DFT results

With PBEsol on HSE06 geometries, we obtain for C on a lattice site complexed with N on a lattice site in diamond-cubic germanium (at the measured lattice, charge 0, spin 1/2, about C3v symmetry, nucleus: Ge with 4 Ge at 2.44 to 2.47 Å, 3.54 Å from the atom with the most spin, mean of 3 alike) (remark: the isotropic part lacks core polarization) a ⁷³Ge Fermi contact hyperfine interaction of -9.77 MHz and a b(⁷³Ge) (hyperfine tensor with A∥ = a + 2b) of -2.02 MHz.
With DD-PBE0 on HSE06 geometries, we obtain for a Mn atom occupying a Ge lattice site in rutile germanium dioxide (charge -1, spin 2, about D2h symmetry, nucleus: Ge with 6 O at 1.81 to 1.92 Å, 3.45 Å from the atom with the most spin, mean of 4 alike) (remark: the isotropic part lacks core polarization) a ⁷³Ge Fermi contact hyperfine interaction of -1.87 MHz and a b(⁷³Ge) (hyperfine tensor with A∥ = a + 2b) of -0.10 MHz.